Simulation summary

* MgNiSi (#129), neutral native Mg interstitial (Mgᵢ), 48-atom cell: r2SCAN+rVV10 (remark: doubtful: a label or description may not fit the structure that was computed) mean density of states in a window of roughly ±0.4 eV centred on EF 0.466 states/eV per atom
* Cu2BiO3 (P21/c): AM05 calculated E_gap 0.0 eV